Calculated properties

When the gas-phase reaction AlCl2Br → AlCl2 + Br is calculated with PBE0-D3(BJ), the reactant Al-Br distance to the leaving group is 2.220 angstrom, the total WMBO to the leaving ligand is 1.04, the relaxed force constant of the dissociating bond is 234 N/m, the Bader charge of the leaving ligand in the reactant is -0.77 e and the vertical bond dissociation energy, electronic energy only is 420 kJ/mol.